Computed values

Formula	Case	Method	Remark	Surface binding energy of the solute relative to an interstitial site in bulk Ru, negative for binding, at the most stable site on either fracture surface [eV]
C solute at the (10-12)[1-210] symmetrical tilt grain boundary in hcp Ru	one solute atom per 0.69 nm²	r²SCAN	not checked against measurements	-1.90